Simulation summary

| formula | space group | system | functional | ΔE_rxn for release of solid I at the RPA level [eV per I atom] |
|---|---|---|---|---|
| monoclinic InAuI4 | P21/m, #11 | reaction: release_I | the RPA on a reaction (on r2SCAN's orbitals) | -0.09 |